Computed values

Compound & Space group & Case & Theory & Result \\
\hline
CuNiSn & P-62m & - & TASK & electronic density of states near the Fermi level (within about 0.2 eV) 0.421 states/eV per atom \\
MnIrZn4 & C2/m & uniaxial strain ∥ [100]: +1% & r²SCAN & mean atomic volume 13.8 Å³/atom \\